Simulation summary

rev-vdW-DF2 predicts that the band of the Si-O stretch of OH bonded to Si (mixed with the bend of OH bonded to Si; motion of the slab's own bonds; the higher in wavenumber of 2 such; 2 modes per cell) at the reacting site after the step O-SiMe3* + AlMe2(OiPr) → O-AlMe(OiPr)* + SiMe4 (earlier: SiMe3(NMe2) binds at O-H and loses NMe2 as HNMe2) on alpha-cristobalite SiO$_{2}$ (101) surface carrying 4.9 × 10¹⁴ single silanols/cm² (1.6 nm² per periodic cell) (remark: such values missed their lab check in r2SCAN+rVV10; the product may have lower forms) has an intensity-weighted average harmonic wavenumber of 972 1/cm.